Calculated properties

Q: What does HSEsol give for W2Nb2V3CrC6 in Pm (remark: doubtful: it includes the strain energy of another functional's geometry)?
A: The energy of mixing from WNbV2C3 and WNbCr2C3 in the R3m structure is 9.093 meV/atom.

Task: estimate the r2SCAN result for CrVNbWC3 in #6 (remark: doubtful: the cells may be in different spin or electronic states, so their differences needn't come from the stated change).
Answer: energy of mixing from WNbV2C3 and WNbCr2C3 in the R3m structure 26.57 meV/atom